[HSE12s] KInC2O6 in R-3: calculated smallest direct gap = 6.491 eV
[PET-MAD-S 1.6 (machine-learned potential)] Zn3HgTeSe3 in Pm: shear modulus (Hill average) = 23.30 GPa, Young's modulus (Hill average) = 60.93 GPa, Poisson's ratio (Hill average) = 0.307, longitudinal speed of sound in a polycrystal = 3.692 km/s, transverse speed of sound in a polycrystal = 1.947 km/s, elastic Debye temperature = 219.6 K
[mBEEF] BaPtSn2Si in I4mm: volume = 24.0 Å³ per atom
[HSE06] PdLa2Si3 in C2: volume = 21.6 Å³ per atom
[rSCAN] ZnPdCuMg in F-43m: volume = 14.3 Å³ per atom
[PET-OMat-S+D3(BJ) (machine-learned potential)] TeBiBr in P3m1: volume = 34.4 Å³ per atom
[PBEsol] TaRb2FrO4 in I-42m, -2% (001) biaxial strain (remark: without LO-TO splitting): highest zone-center phonon frequency = 821 cm⁻¹
[HSE06] Hg2CuBS4 in I-4, +0.75% uniaxial deformation along [100]: calculated band gap = 1.29 eV
[Tersoff (force field)] Si3C in Pmn21, -1% (100) biaxial strain: energy relative to the unstrained cell = 3.024 meV/atom, mean in-plane stress, positive in tension = -3.428 GPa
[r²SCAN-L] CuAgPt2 in P4mm: formation energy = -0.04 eV per atom
[optB88-vdW] Ca2SrBaI8 in Immm: calculated band gap = 3.36 eV
[HSE06] CaCuCN in P4/nmm: density of states within about 0.2 eV of the Fermi level = 0.290 states/eV per atom
[HSE06] Ni2YSiP in I4mm (remark: without LO-TO splitting): highest zone-center phonon frequency = 415 cm⁻¹
[revTPSS] Pd3Ge in Pm-3m, with the lattice vectors of Pd3Sn: density of states within about 0.2 eV of the Fermi level = 0.346 states/eV per atom, mean Fermi velocity = 2.134 10⁵ m/s
[LDA] chalcopyrite CdSnP2 in I-42d: volume = 24.3 Å³ per atom
[PBEsol] Sr2LiNS in P4/mmm: lowest optical phonon at the zone centre (negative if imaginary) = 21.98 cm⁻¹, onset of strong absorption (10 per μm) = 2.135 eV, reflectance at 589 nm = 24.27 %, refractive index at 589 nm = 2.862, extinction coefficient at 589 nm = 0.448, refractive index at 193 nm = 1.732
[HSE06] Mo2RuAl9 in P312: formation energy = -0.29 eV per atom
[r2SCAN] KCsH2Br4 in I422: lowest optical phonon at the zone centre (negative if imaginary) = 24.40 cm⁻¹
[PET-OMAD-S (machine-learned potential)] CdNaP in P63/mmc: lowest optical phonon at the zone centre (negative if imaginary) = -56.08 cm⁻¹
[evGW@r²SCAN] SnMgBr6 in R-3, -1.5% (0001) biaxial strain: calculated smallest direct gap = 3.533 eV
[r2SCAN] Y2O2Te (yttrium oxytelluride) in I4/mmm: shear modulus (Hill average) = 42.27 GPa, Young's modulus (Hill average) = 109.0 GPa, elastic constant C11 = 198.4 GPa, elastic constant C12 = 45.00 GPa, elastic constant C13 = 41.18 GPa
[r²SCAN50] Sr4SbTe2Cl in I4/mmm, +1.2% (100) biaxial strain: calculated smallest direct gap = 3.856 eV
[HSE06] GaCo2Y2 in Immm: volume = 18.2 Å³ per atom
[r2SCAN] β-Y2Si2O7 in C2/m (remark: without LO-TO splitting): highest zone-center phonon frequency = 1082 cm⁻¹